DFT results

AgCuTi (I4mm, tetragonal) / HSE / energy of formation: 0.0 eV/atom
Bi2LaLi3 (P-3m1, trigonal) / r²SCAN (remark: without LO-TO splitting) / top optical phonon: 348 cm-1
BeAl2SiN4 (I-42m) / SevenNet-0 (machine-learned potential) / shear modulus (Hill average): 114.2 GPa / Young's modulus (Hill average): 287.4 GPa / elastic constant C11: 278.6 GPa / elastic constant C12: 152.1 GPa / elastic constant C13: 158.3 GPa / elastic constant C33: 294.6 GPa
AuGa2La3 (P4/mmm, tetragonal) / optPBE-vdW / lowest optical phonon at the zone centre (negative if imaginary): 47.17 cm⁻¹